Simulation summary

Formula	Theory	Remark	Substitution energy (Zn taken from solid Zn, Ru returned to solid Ru) [eV]	Segregation energy (from the like site 4.6 Å deep, negative if this site is favored) [eV]
substitutional Zn at a site 0.7 Å below the Ru(10-10) surface	BEEF-vdW on rescaled rev-vdW-DF2 geometries	the same calculation in rev-vdW-DF2 missed its lab check on pure metals	-0.51	-0.95